Calculated properties

Q: What does r2SCAN+D4 give for AlMo3Si2(NH)2(OH)N6 (Cm)?
A: The density is 4.95 g/cm³.

Task: estimate the r2SCAN+U result for Mn<sub>3</sub>Al<sub>2</sub>Si<sub>3</sub>O<sub>12</sub>(110) (Ia-3d, cubic).
Answer: surface energy 1.95 J/m2

Task: estimate the r2SCAN+rVV10 result for ZnGa<sub>2</sub>SiAs<sub>4</sub> (P-42m, tetragonal).
Answer: volume 21.9 Å³/atom

Task: estimate the r2SCAN+rVV10 result for La<sub>5</sub>Ga<sub>2</sub>Si<sub>2</sub>O<sub>4</sub>Cl<sub>2</sub> (P-4m2, tetragonal).
Answer: shear modulus 39 GPa and Young's modulus 100 GPa

Task: estimate the r2SCAN+rVV10 result for KSc3S4 (R-3m).
Answer: net moment 0.00 μB/atom

Task: estimate the r2SCAN result for chalcopyrite BeSiAs<sub>2</sub>(101) (I-42d, tetragonal).
Answer: surface energy 1.07 J/m2

Task: estimate the r2SCAN result for Na<sub>11</sub>Zr<sub>24</sub>N<sub>36</sub> (Pmmm, orthorhombic).
Answer: volume 12.4 Å³/atom

Q: What does HSE06 give for BiNbO4 (P2/c)?
A: The theoretical band gap is 3.32 eV.
Experimentally, BiNbO4 (phase not stated) has a band gap of 2.6 eV.